1. Mn2GeS4 (I-42m): PBEsol energy of formation -0.47 eV per atom
2. Br5 I1 In1 Na2 Sb1 (P1, No. 1): r2SCAN calculated band gap 1.96 eV
3. Li1 Sc1 Te2 (P3m1, No. 156): PET-OMat-S (machine-learned potential) bulk modulus 32 GPa
4. niobium digermanide (I4/mmm, No. 139): optB88-vdW volume 17.2 Å³ per atom